Crystal & Space group & Case & Functional & Volume [Å³ per atom] \\
\hline
Ba$_{12}$HgPt$_{5}$O$_{18}$ & C2/m & ISPIN = 1 & hybrid DFT (HSE06) & 17.8 \\